Calculated properties

Calculations on the monoclinic ZrTiN(001) surface in C2/m, No. 12 (19.7 Å slab) with r²SCAN+SOC (remark: doubtful: it includes the strain energy of another functional's geometry) yield a surface formation energy of 1.84 J m-2.
Calculations on the (010) surface of Cd2ZnTe3 in Cc (20.2 Å film) with vdW-DF2 yield a calculated minimum vertical band gap of 0.895 eV.
Calculations on Rh substituting for Ir (next to 1 Au and 6 La) in La6Ir2CoAu in R3 (1 in 6) with DFT-HSE06 yield an electronic DOS in a window of about ±0.4 eV centered on the Fermi energy of 0.648 states/eV per atom.
With DFT-PBEsol, we obtain for tetragonal Hf2Pt9Zn in P4/mmm, No. 123 an electronic DOS in a window of about ±0.4 eV centered on the Fermi energy of 0.503 states/eV per atom.
Calculations on Pt on the Ir site (Pt_Ir) in tetragonal YTiNbIr2 in I-4m2, No. 119 (1 in every 10 substituted) with DFT-PBEsol yield a substitution energy E_sub of -0.15 eV.
With HSE12s, we obtain for tetragonal Ta5W4Co in P4/mmm, No. 123 a calculated bandgap of 0.00 eV.
With DFT-r2SCAN, we obtain for Ge on the Si site (Ge_Si) in orthorhombic ZrPdSi in Pnma, No. 62 (1 in every 8 substituted) a substitution energy E_sub of 0.27 eV.
Calculations on the rhombohedral Fe3Ga2(11-20) surface in R-3m, No. 166 (6.1 Å slab) with DFT-PBEsol yield a calculated bandgap of 0.00 eV.
With DFT-r2SCAN, we obtain for Co on the Ti site (Co_Ti) in NiAs-type titanium(II) sulfide (1 in every 18 substituted) (remark: doubtful: the cells may be in different spin or electronic states, so their differences needn't come from the stated change) a length of lattice vector a of 3.331 Å, a cell length c of 6.304 Å, an average bond length at the dopant site (6 nearest neighbors) of 2.471 Å and a change in average atomic volume of 2.153 %.
Experiment gives undoped MgSe (zinc blende, F-43m) a band gap of 4.05 eV (300 K). Calculations on Ti substituting for Mg in zinc-blende MgSe in F-43m (1 in 27) with DFT-HSE06 yield a calculated widest DOS gap near the Fermi level EF of 1.853 eV, a calculated occupied-unoccupied gap of 1.777 eV, a total spin magnetic moment of the cell of 2 Bohr magnetons and a maximum local spin moment of 1.617 Bohr magnetons.
Calculations on MgLaCuP2 in P3m1 with DFT-r2SCAN yield an orientationally averaged effective hole mass (harmonic average) of 0.418 m₀.
With DFT-PBEsol, we obtain for orthorhombic ScZrRuIr in Imm2, No. 44 a Debye temperature ΘD from the average sound velocity of 365.4 K.
Calculations on the (001) surface of TiTe in Pnma (10.0 Å film) with DFT-PBEsol yield an electronic DOS in a window of about ±0.2 eV centered on the Fermi energy of 1.076 states/eV per atom.
With r²SCAN+SOC, we obtain for triclinic Sr9LaPd4In2 in P1, No. 1 (near configuration) (remark: doubtful: it includes the strain energy of another functional's geometry) a pair interaction energy (negative = attractive) of 0.078 eV.
Calculations on a neutral Ti antisite on the Mo site (Ti_Mo) (site 3 of 3) in orthorhombic TiMo3Se8 in Pmm2, No. 25 (cell size N_atoms = 48) with r²SCAN+rVV10 yield an electronic DOS in a window of about ±0.4 eV centered on the Fermi energy of 0.435 states/eV per atom.
With N12, we obtain for a neutral vacant Se site (Va_Se) in a sheet of Hf3Se2 (cell size N_atoms = 20) a vacuum work function of 3.52 eV.